When the first intermediate in the aqueous cleavage of the Si-As bond of SiH2(OH)-AsH2 (a cluster model of arsenic-doped silicon) by F⁻ with NH4⁺ (3 further explicit waters, etchant at 1 mol/L, its parts already together, associative path; at this point: adduct) is calculated with ωB97M-V/SMD//B3LYP-D4, the Si(central)–As(leaving) Wiberg index is 0.90, the intrinsic atomic orbital partial charge on the central silicon atom is 1.03 e, the partial charge on the leaving arsenic from intrinsic atomic orbital analysis is -0.16 e and the Si-F Wiberg bond order (new bond) is 0.37.